With r2SCAN+rVV10 with HSE06 band edges, we obtain for wolframite-structured InTaO$_{4}$ (010) with a Tl (0001) overlayer a Schottky barrier Φ$_{n}$ of 1.94 eV. Calculations on the Zr (10$\bar{1}$1) (P6$_{3}$/mmc)/SrS (100) (Fm$\bar{3}$m) interface with r2SCAN+rVV10 with HSE06 band edges (remark: this method failed a lab check: a barrier's change between two metals on one substrate) yield a Schottky barrier Φ$_{n}$ of 0.544 eV and a Schottky barrier Φ$_{p}$ of 2.87 eV. Calculations on molybdite-structured MoO$_{3}$ (100) with an Ir (001) overlayer with r2SCAN+rVV10 with HSE06 band edges yield a Schottky barrier Φ$_{n}$ of 0.380 eV. Calculations on Ti$_{2}$AlC in contact with GaAs (100) with r2SCAN with HSE06 band edges (remark: this method failed a lab check: a barrier's change between two contacts on one III–V crystal; this method failed a lab check: a barrier's change between two nitrides or other such compounds on Si or Ge) yield a Schottky barrier Φ$_{n}$ of 0.424 eV and a Schottky barrier Φ$_{p}$ of 0.802 eV.